According to r2SCAN meta-GGA, a (100)-oriented surface of Mn₄Co₃Ni (space group I4/mmm) (6.0 Å film) has a net magnetization of 2.6 μ_B/atom. At the DFT-LDA level, the Ir_Co defect (site 1 of 3) in Rh₂Co₅ (space group R3̄m) (20% Ir) shows a density of electronic states g(E) within roughly 0.4 eV on either side of the Fermi level of 1.377 states/eV per atom, a DOS spin polarization near EF of -18.43 %, a net spin magnetization integrated over the cell of 6.596 μB and a maximum local spin moment of 1.650 μB. At the DFT (PBEsol) level, a (101̄0)-oriented surface of PdRuF₆ (space group R3̄) (7.2 Å film) (remark: doubtful) shows a density of electronic states g(E) within roughly 0.2 eV on either side of the Fermi level of 0.483 states/eV per atom, a DOS spin polarization near EF of -58.90 % and a maximum local spin moment of 1.546 μB. At the DFT-LDA level, a (110)-oriented surface of NbPdZn₂ (space group P4/mmm) (8.1 Å film) (remark: doubtful) shows a density of electronic states g(E) within roughly 0.2 eV on either side of the Fermi level of 0.682 states/eV per atom. According to r2SCAN+SOC, a (110)-oriented surface of YbPb (space group P4/mmm) (12.5 Å film) has a computed Eg of 0.0 eV. At the r2SCAN meta-GGA level, a (110)-oriented surface of VCr₂Mn₃ (space group P4/mmm) (9.9 Å film) shows a WF of 4.8 eV. According to DFT (PBEsol), a (100)-oriented surface of HfPd₄In₃ (space group I4/mmm) (11.6 Å film) has a surface energy of 1.2 J m-2. At the vdW-DF3-opt2 level, a (110)-oriented surface of Y₃PdAg₂ (space group P4/mmm) (7.5 Å film) shows a density of electronic states g(E) within roughly 0.2 eV on either side of the Fermi level of 0.889 states/eV per atom. According to v2-sregTM, a slab model of the (110) surface of Y₅Te (about 13 Å thick, with Lu for the outermost Y) has a WF of 3.1 eV. According to DFT (PBEsol), a (110) film of BaCd (about 9 Å thick, with Y for the outermost Ba) has a WF of 3.4 eV. According to DFT (PBEsol), the Ce_Sc defect in wolframite-type ScNbO₄ (space group P2/c) (1 in 4) has a lattice parameter a of 4.921 Å, a lattice parameter b of 5.628 Å, a c-axis lattice parameter of 5.153 Å, an average nearest-neighbor distance at the 6-coordinate dopant site of 2.316 Å and a volumetric strain based on volume per atom of 3.164 %. At the SCAN+rVV10 level, a (112̄0)-oriented surface of RbLaS₂ (space group R3̄m) (6.4 Å film) shows an electron affinity (EA) of 1.9 eV. According to r2SCAN meta-GGA, the In_Ga defect in LaPd₄Ga (space group Cmmm) (1 in 6) has a density of electronic states g(E) within roughly 0.4 eV on either side of the Fermi level of 0.336 states/eV per atom. According to DFT (PBEsol), the Mo_Zr defect in ordered Hf₁.₅Zr₀.₅N (space group P3̄m1) (1 in 6) has a density of electronic states g(E) within roughly 0.4 eV on either side of the Fermi level of 0.656 states/eV per atom. At the r2SCAN meta-GGA level, a (112̄0)-oriented surface of Co₃Ag (space group P6̄m2) (3.9 Å film) shows a WF of 4.2 eV. According to WC, a (110)-oriented surface of Cs₂KNiF₆ (space group Fm3̄m) (12.5 Å film) has a net magnetization of 0.2 μ_B/atom. At the r2SCAN meta-GGA level, the As_O defect (site 1 of 4) in Ba₂MgO₃ (space group C2/c) (1 in 12) (remark: doubtful) shows a net spin magnetization integrated over the cell of 0.500 μB and a maximum local spin moment of 0.213 μB. At the DFT (PBEsol) level, a (110)-oriented surface of LaCoPdP₂ (space group P4/nmm) (4.1 Å film) shows a density of electronic states g(E) within roughly 0.2 eV on either side of the Fermi level of 0.476 states/eV per atom. At the HSE06 hybrid DFT level, Bi substituting for P in zinc-blende GaP (space group F-43m) (12.5% Bi) shows a computed largest Eg near the Fermi energy of 1.134 eV and a computed HOMO-LUMO energy gap ΔEHL of 1.134 eV. As measured, undoped GaP (zincblende, F-43m) has a band gap of 2.35 eV (0 K). According to EAM (force field), AgCuAl₃ (space group P3̄m1) has a V/N of 17 Å^3/atom. At the DFT (PBEsol) level, the (10-10) surface of CoSn8 (space group P-62m) (6.9 Å film) shows a WF of 4.2 eV. According to r2SCAN+SOC, ordered Ta₁.₅Nb₀.₅CN (space group P6̄m2) (remark: doubtful: it includes the strain energy of another functional's geometry) has a formation enthalpy of -0.8 eV/atom. According to r2SCAN meta-GGA, Sn5Si (space group Cmc21) has a bulk modulus K of 41 GPa. According to DFT (PBEsol), the Sc_Ta defect (site 1 of 2) in TiTaC (space group R3m) (1 in 8) has a density of electronic states g(E) within roughly 0.4 eV on either side of the Fermi level of 0.619 states/eV per atom.